Calculated properties

We ran r²SCAN on Pd2InSe3 in P-3m1 and found that its imaginary dielectric function ε2 (interband only) at 0.5 eV is 64, its imaginary dielectric function ε2 (interband only) at 0.75 eV is 41, its imaginary dielectric function ε2 (interband only) at 1 eV is 27, its imaginary dielectric function ε2 (interband only) at 1.25 eV is 23, its imaginary dielectric function ε2 (interband only) at 1.5 eV is 20 and its imaginary dielectric function ε2 (interband only) at 2 eV is 19.
When monoclinic Au2GeP2 in C2/m, #12 is calculated with r²SCAN, the stiffness matrix element C44 is 17.8 GPa, the stiffness matrix element C55 is 40.6 GPa, the stiffness matrix element C66 is 13.6 GPa, the stiffness matrix element C15 is -19.9 GPa, the stiffness matrix element C25 is -7.3 GPa and the stiffness matrix element C35 is 4.3 GPa.
When orthorhombic Cu2GeO3 in Imm2, #44 is calculated with r²SCAN, the imaginary dielectric function ε2 (interband only) at 3 eV is 2.3 and the imaginary dielectric function ε2 (interband only) at 5 eV is 3.5.
When triclinic C8H18Br4Si2 in P-1, #2 is calculated with r2SCAN+rVV10, the average Bader charge of Si is 1.99 e, the average Bader charge of C is -0.19 e, the average Bader charge of H is 0.02 e and the average Bader charge of Br is -0.69 e.